SnPt4Se10 (P-3m1), neutral Se-on-Pt antisite (site 2 of 2), 45-atom cell, from the pure elements | rVV10 | defect formation energy: 1.50 eV
MgCu2-type YbNi2, neutral vacancy on the Yb sublattice (V_{Yb}), Ni-rich limit, 24-atom supercell | LDA (remark: doubtful) | defect formation energy: 0.97 eV
Zr3Pd4Sb4 (P1, #1), neutral vacancy on the Zr sublattice (V_{Zr}) (11-fold site), 33-atom supercell, elemental reference states | BEEF-vdW (remark: doubtful: it includes the strain energy of another functional's geometry) | defect formation energy: 2.49 eV
Ti2MnPt2PdAl2 (P-4m2), neutral Al-on-Ti antisite, 32-atom cell, from the pure elements | r²SCAN (remark: doubtful: it includes the strain energy of another functional's geometry) | defect formation energy: 0.21 eV
Zr2Te (C2/m), neutral Zr-on-Te antisite (site 2 of 2), 36-atom cell, Zr-rich | LDA (remark: doubtful: it includes the strain energy of another functional's geometry) | defect formation energy: 2.11 eV
CuIrGeS4 (Imma), neutral S-on-Ir antisite, 28-atom cell, from the pure elements | r²SCAN | defect formation energy: 4.23 eV
IrPdCuGa (F-43m, #216), neutral vacancy on the Pd sublattice (V_{Pd}), 32-atom supercell, elemental reference states | PET-OMat-S (machine-learned potential) | defect formation energy: 1.24 eV
La2Pd3Zn4Al (P-4m2), neutral La-on-Pd antisite (8-fold site), 30-atom cell, from the pure elements | GGA-PBEsol | defect formation energy: 2.06 eV
Mg5CuNi2O8 (P4/mmm, #123), neutral vacancy on the Mg sublattice (V_{Mg}) (site 1 of 2), 32-atom supercell, elemental reference states | GGA-PBEsol (remark: doubtful) | defect formation energy: 4.57 eV
RhAuCu4 (F-43m), neutral Au-on-Cu antisite, 24-atom cell, from the pure elements | PET-OMat-S (machine-learned potential) | defect formation energy: 0.53 eV
MgFeIr2 (Fm-3m), neutral Fe vacancy, 32-atom cell, from the pure elements | SevenNet-0 (machine-learned potential) | defect formation energy: 2.72 eV
BaPd2P (I41/amd, #141), neutral O interstitial (O_{i}), 32-atom supercell, elemental reference states | GGA-PBEsol | defect formation energy: -2.39 eV
Cs2PdH2 (Pnnm, #58), neutral vacancy on the Pd sublattice (V_{Pd}), 30-atom supercell, elemental reference states | GGA-PBEsol | defect formation energy: 0.94 eV
TiMoAlN (P-3m1, #164), neutral Ti on the Mo site (Ti_{Mo}), 32-atom supercell, elemental reference states | LDA (remark: doubtful: it includes the strain energy of another functional's geometry) | defect formation energy: -2.50 eV
MgMoFe4 (F-43m), neutral Mo-on-Fe antisite, 24-atom cell, from the pure elements | r²SCAN (remark: doubtful) | defect formation energy: 0.42 eV
CaPd2Ga3 (P6/mmm, #191), neutral vacancy on the Pd sublattice (V_{Pd}), 36-atom supercell, elemental reference states | r2SCAN+D3(BJ)-ATM | defect formation energy: 1.58 eV
RbLiSe (P4/nmm), neutral Li vacancy, 24-atom cell, from the pure elements | r²SCAN (remark: doubtful: it includes the strain energy of another functional's geometry) | defect formation energy: 3.19 eV
Sr2TaO4 (I4/mmm, #139), neutral interstitial Ta (Ta_{i}), 35-atom supercell, elemental reference states | r²SCAN (remark: doubtful: it includes the strain energy of another functional's geometry) | defect formation energy: 6.80 eV
K3AlO3 (C2/m, #12), neutral vacancy on the Al sublattice (V_{Al}), 28-atom supercell, elemental reference states | r²SCAN | defect formation energy: 11.08 eV
Mn6N (C2/m, #12), neutral vacancy on the N sublattice (V_{N}), Mn-rich limit, 28-atom supercell | HSE (remark: doubtful: it includes the strain energy of another functional's geometry) | defect formation energy: 13.28 eV
Ir2ZnAl (P4/mmm, #123), neutral Al on the Zn site (Al_{Zn}), 32-atom supercell, elemental reference states | GGA-PBEsol | defect formation energy: -1.74 eV
Cr4AlTe8 (F-43m, #216), neutral vacancy on the Te sublattice (V_{Te}) (3-fold site), 26-atom supercell, elemental reference states | MACE-MPA-0 (machine-learned potential) | defect formation energy: 1.65 eV
Ba2Pt3ZnSi4 (P-4m2), neutral B interstitial, 30-atom cell, from the pure elements | r²SCAN | defect formation energy: 1.03 eV
Pb4S2SeTe (C2, #5), neutral Pb on the Te site (Pb_{Te}), 32-atom supercell, elemental reference states | TM (remark: doubtful: it includes the strain energy of another functional's geometry) | defect formation energy: 2.47 eV
Sr2Rh3Pt (R-3m, #166), neutral Rh on the Pt site (Rh_{Pt}), 24-atom supercell, elemental reference states | HSE (remark: doubtful: it includes the strain energy of another functional's geometry) | defect formation energy: 1.14 eV
Sc7As2Te2 (Imm2), neutral Te interstitial, 33-atom cell, from the pure elements | LDA (remark: doubtful: it includes the strain energy of another functional's geometry) | defect formation energy: -0.81 eV
Co2PtNi2Al5 (P4mm, #99), neutral Pt on the Al site (Pt_{Al}) (next to 5 Al, 4 Ni and 4 Pt), 40-atom supercell, elemental reference states | rev-vdW-DF2 (remark: doubtful: it includes the strain energy of another functional's geometry) | defect formation energy: 0.76 eV
HfRh2Ga (I4/mmm), neutral Rh vacancy, 32-atom cell, from the pure elements | GGA-PBEsol | defect formation energy: 2.32 eV
ScHf3Al8 (P3m1, #156), neutral vacancy on the Al sublattice (V_{Al}) (site 2 of 4), 36-atom supercell, elemental reference states | MACE-MPA-0 (machine-learned potential) | defect formation energy: 1.66 eV
SrY3In4 (P4/mmm, #123), neutral vacancy on the Sr sublattice (V_{Sr}), 32-atom supercell, elemental reference states | HSE (remark: doubtful: it includes the strain energy of another functional's geometry) | defect formation energy: 1.28 eV
CaPt3B (Pm, #6), neutral vacancy on the Ca sublattice (V_{Ca}), 30-atom supercell, elemental reference states | GGA-PBEsol | defect formation energy: 3.41 eV
Nb3V2C2N3 (P3m1, #156), neutral vacancy on the Nb sublattice (v_{Nb}) (site 3 of 3), 40-atom supercell, elemental reference states | MACE-MPA-0 (machine-learned potential) | defect formation energy: 2.70 eV